{"compound": "nickel interstitial in amorphous MgAl₂O₄", "system": "for q = 0, averaged over cells with only the lowest-energy site of each counted", "method": "r²SCAN", "remark": "this method missed its lab check; a learned potential made the glass", "nearest-neighbour distance from Ni [angstrom]": 1.86}
{"compound": "GaAs", "space_group": "F-43m, no. 216", "system": "interstitial Ni atom at the As-type core of a perfect 60-degree dislocation, Burgers vector 1/2⟨110⟩, line along ⟨110⟩, glide plane (111), core structure: glide set, with a 5/7 ring and a single period, one defect per 16.0 Å of line", "method": "r²SCAN", "nearest-neighbour distance of Ni in the bulk, charge state 0 [angstrom]": 2.39, "Löwdin charge of Ni in the bulk, charge state 0 [e]": 0.48, "bulk defect relaxation volume (q = 0) [Å^3]": 7.4}